Measurements on InP (F-43m) find a band gap of 1.35 eV (cubic (-43m)). At the LDA level, InP shows a theoretical smallest direct gap of 0.594 eV.